Crystal; Case; Theory; Remark; Switching barrier [meV per formula unit]
Al0.75Sc0.25N (wurtzite), In content 12.5% of cation sites; stress-free, one quasi-random Al30Sc12In6N48 cell, lowest unconstrained path found for polarization reversal in 48 formula units; r2SCAN; not checked against measurements; 77.9
o-ZrO2 (Pca2₁, polar); (001) film at 0% biaxial strain, lowest unconstrained path found for polarization reversal in 32 formula units; r2SCAN; not checked against measurements; 34.6
wurtzite GaN with Y on 8.33% of the cation sites; stress-free, one quasi-random Ga44Y4N48 cell, lowest unconstrained path found for polarization reversal in 48 formula units; PBEsol; not checked against measurements; 95.6
Al0.75Sc0.25N (wurtzite), La content 16.7% of cation sites; (0001) film at +1% biaxial strain, one quasi-random Al28Sc12La8N48 cell, uniform polarization reversal through the layered hexagonal structure; HSE06 on r²SCAN+rVV10 geometries; not checked against measurements; 262.8